DFT results

Q: What does r2SCAN+rVV10 give for monoclinic TcBr3Cl (Cc)?
A: The energy above hull is 5 meV/atom, the cohesive energy is 3.16 eV/atom and the density is 4.44 g/cm³.

Q: What does r2SCAN+rVV10 shifted to the HSE06 gap give for TlRuCl6 (C2/c)?
A: The refractive index at long wavelengths is 3.23, the electronic permittivity is 10.4, the refractive index at 589 nm is 2.27, the birefringence at long wavelengths is 0.297, the birefringence at 589 nm is 0.321 and the onset of direct absorption at 1 per μm is 0.66 eV.

Task: estimate the DFT-r2SCAN result for tetragonal Zn5HfY4 (P4/mmm).
Answer: plasma frequency 3.28 eV, rms Fermi velocity 3.27 ×10⁵ m/s, resistivity times mean free path 16.5 ×10⁻¹⁶ Ω m², lowest plasma frequency 2.17 eV, highest plasma frequency 3.71 eV and resistivity times mean free path along best axis 13.4 ×10⁻¹⁶ Ω m²

Task: estimate the DFT-r2SCAN result for tetragonal InZn2La3 (P4/mmm).
Answer: mean Bader basin volume (La) 26.0 Å³, mean Bader basin volume (Zn) 27.1 Å³ and mean Bader basin volume (In) 35.4 Å³

Task: estimate the r2SCAN shifted to the HSE06 gap result for Lu2TiO5 (C2/c).
Answer: refractive index at 589 nm (perpendicular to the ab plane) 2.08, refractive index at 589 nm (along a) 2.14 and refractive index at 589 nm (along b) 2.17

Q: What does DFT-r2SCAN give for tetragonal Ga10CuLa2 (I4/mmm)?
A: The permittivity at 633 nm (ε1) is -5.2 and the permittivity at 633 nm (ε2) is 32.

Task: estimate the DFT-r2SCAN result for monoclinic Sn2TiSe6 (C2/m).
Answer: r2SCAN gap without the coupling 0.21 eV

Q: What does r2SCAN+rVV10 give for rhombohedral Au2Sb3 (R-3m)?
A: The permittivity at 633 nm (ε1) is -37 and the permittivity at 633 nm (ε2) is 23.

Task: estimate the DFT-r2SCAN result for tetragonal IrCoCaGe2 (I-4m2).
Answer: nearest neighbours (Co–Ge) 2.40 Å, nearest neighbours (Ir–Ge) 2.40 Å and nearest neighbours (Ca–Ge) 3.15 Å

Q: What does DFT-r2SCAN give for hexagonal Zn3MgCa2 (P6_3/mmc)?
A: The electrons per atom (filled shells, Zn 3d) is 10 and the band centre from the Fermi level (filled shells, Zn 3d) is -7.21 eV.

Task: estimate the DFT-r2SCAN result for Y2IrGa6 (C2/m).
Answer: mean interband ε2 from 800 to 2500 nm 38

Q: What does r2SCAN+rVV10 give for triclinic C24H24MnN6O4 (P-1)?
A: The mean electron effective mass is 4.60 electron masses.

Task: estimate the DFT-r2SCAN result for GeSi (C2/m).
Answer: hole mass (along b) 0.20 m_e, hole mass (at 25° from [101]) 0.26 m_e and hole mass (at 18° from [10−1]) 0.32 m_e

Task: estimate the DFT-r2SCAN result for monoclinic AuRhSr2 (P2_1/m).
Answer: bulk modulus 43 GPa

Task: estimate the r2SCAN+rVV10 result for monoclinic AuSb3Se3 (P2_1/m).
Answer: nearest neighbours (Sb–Se) 2.61 Å and nearest neighbours (Au–Sb) 2.77 Å

Task: estimate the r2SCAN+rVV10 result for monoclinic AuYBaTe3 (P2_1/m).
Answer: field gradient Vzz (Ba) 3.20 ×10²¹ V/m², field gradient's asymmetry (Ba) 0.66, quadrupole coupling size (Ba) 18.3 MHz, highest NQR line (Ba) 9.77 MHz, field gradient Vzz (Y) -2.15 ×10²¹ V/m² and field gradient's asymmetry (Y) 0.51